Calculated properties

Q: What does r2SCAN meta-GGA give for TiBr2Cl2 (C2, monoclinic) (remark: doubtful: it includes the strain energy of another functional's geometry)?
A: The ΔE_mix vs. C2/c TiCl4 and C2/c TiBr4 is 2.450 meV/atom.